1. LaPtAlSi2 (I4mm), (100)-oriented surface, d_slab = 8.7 Å: GGA-PBEsol density of states within about 0.2 eV of the Fermi level 0.409 states/eV per atom
2. SrMoNiP2 (I-4m2), (100)-oriented surface, d_slab = 7.8 Å: r²SCAN density of states within about 0.2 eV of the Fermi level 0.507 states/eV per atom
3. CuNiO2, (100) slab, approximately 7 Å thick, indexed in the ordered unit cell, with Na on the outermost Cu sites: BEEF-vdW density of states within about 0.2 eV of the Fermi level 0.530 states/eV per atom, spin polarisation near the Fermi level -52.94 %, largest spin moment on one atom 0.353 μB
4. RuCoNi2 (P-6m2), (11-20) surface, 3.8 Å film: WC density of states within about 0.2 eV of the Fermi level 1.745 states/eV per atom, spin polarisation near the Fermi level -51.11 %, largest spin moment on one atom 1.932 μB
5. tetragonal GeP, (110)-oriented surface, d_slab = 10.0 Å: HSE density of states within about 0.2 eV of the Fermi level 0.303 states/eV per atom
6. Ca4IrZn (C2/c), (001)-oriented surface, d_slab = 8.2 Å: HSE density of states within about 0.2 eV of the Fermi level 0.554 states/eV per atom
7. Sc4Zn (I4/mmm): HSE12 density of states within about 0.2 eV of the Fermi level 0.703 states/eV per atom
8. Sc3Se (I-4), (110)-oriented surface, d_slab = 7.8 Å: HSE density of states within about 0.2 eV of the Fermi level 0.665 states/eV per atom
9. CaMg3 (P6_3/mmc), (10-10)-oriented surface, d_slab = 11.7 Å: optB88-vdW (remark: doubtful) density of states within about 0.2 eV of the Fermi level 0.565 states/eV per atom
10. LaZrNi2Ge2 (P-3m1), (11-20)-oriented surface, d_slab = 8.3 Å: vdW-DF-C09 density of states within about 0.2 eV of the Fermi level 0.810 states/eV per atom
11. Zr3Ti2Ag (P4/mmm), (110)-oriented surface, d_slab = 10.8 Å: HSE12 density of states within about 0.2 eV of the Fermi level 0.785 states/eV per atom
12. Co3Si2 (P-3m1), (0001)-oriented surface, d_slab = 9.3 Å: HSE density of states within about 0.2 eV of the Fermi level 0.401 states/eV per atom
13. Zr6CuAs2 (P-62m): r2SCAN+SOC density of states within about 0.2 eV of the Fermi level 0.827 states/eV per atom
14. CrRu3 (P6_3/mmc), (0001)-oriented surface, d_slab = 8.4 Å: r²SCAN density of states within about 0.2 eV of the Fermi level 1.045 states/eV per atom
15. Co2Ni3 (I4/mmm), (110) surface, 5.2 Å film: GGA-PBEsol density of states within about 0.2 eV of the Fermi level 1.484 states/eV per atom, spin polarisation near the Fermi level -74.33 %, largest spin moment on one atom 1.949 μB
16. Mg4La2PtAg (Amm2), (010)-oriented surface, d_slab = 6.6 Å: HISS density of states within about 0.2 eV of the Fermi level 0.526 states/eV per atom
17. Mo2C (Pnnm), (010)-oriented surface, d_slab = 13.0 Å: r²SCAN density of states within about 0.2 eV of the Fermi level 0.621 states/eV per atom
18. NiSe (R-3m), isolated sheet, 1L: OFR2 density of states within about 0.2 eV of the Fermi level 0.811 states/eV per atom
19. V2AuS4 (Imm2), (110)-oriented surface, d_slab = 15.3 Å: HSE density of states within about 0.2 eV of the Fermi level 0.191 states/eV per atom
20. BaAg3Sb2 (C2/m), (110)-oriented surface, d_slab = 13.2 Å: SCAN+rVV10 density of states within about 0.2 eV of the Fermi level 0.195 states/eV per atom
21. Ni2Al5 (C2/c), (001) surface, 9.9 Å film: HSE density of states within about 0.2 eV of the Fermi level 0.289 states/eV per atom
22. Y2Sc4Sn3O2 (I4/mmm), (101)-oriented surface, d_slab = 12.8 Å: HISS density of states within about 0.2 eV of the Fermi level 0.352 states/eV per atom
23. Y6AlSb2 (P-62m), (10-10)-oriented surface, d_slab = 14.1 Å: HSEsol density of states within about 0.2 eV of the Fermi level 0.746 states/eV per atom
24. Sr6Rh2Ag (P-31m): BEEF-vdW density of states within about 0.2 eV of the Fermi level 0.593 states/eV per atom
25. TaRu3, (0001) film, about 9 Å thick, with Rh for the outermost Ru: HSE density of states within about 0.2 eV of the Fermi level 0.659 states/eV per atom
26. ScFe4P2 (P4_2/mnm), (001)-oriented surface, d_slab = 3.5 Å: r²SCAN density of states within about 0.2 eV of the Fermi level 0.632 states/eV per atom, spin polarisation near the Fermi level -93.06 %, largest spin moment on one atom 2.804 μB
27. Rb2NaRuF6 (Fm-3m): BEEF-vdW density of states within about 0.2 eV of the Fermi level 0.805 states/eV per atom, spin polarisation near the Fermi level -100 %, largest spin moment on one atom 0.823 μB
28. TaCo2NiSi5, (11-20) slab, approximately 8 Å thick, indexed in the ordered unit cell, with Pt on the outermost Co sites: r²SCAN density of states within about 0.2 eV of the Fermi level 0.370 states/eV per atom
29. ScPt2Zn2Ga2 (R-3m), (0001)-oriented surface, d_slab = 20.7 Å: LDA density of states within about 0.2 eV of the Fermi level 0.453 states/eV per atom
30. YNi4ZnSn2 (R-3m), (11-20)-oriented surface, d_slab = 8.4 Å: GGA-PBEsol density of states within about 0.2 eV of the Fermi level 0.693 states/eV per atom
31. Fe2Pt2Ni5, (100) slab, approximately 12 Å thick, indexed in the ordered unit cell, with Co on the outermost Ni sites: GGA-PBEsol density of states within about 0.2 eV of the Fermi level 1.050 states/eV per atom, spin polarisation near the Fermi level -65.80 %, largest spin moment on one atom 2.782 μB
32. InNiBi (F-43m), (110)-oriented surface, d_slab = 11.2 Å: GGA-PBEsol density of states within about 0.2 eV of the Fermi level 0.497 states/eV per atom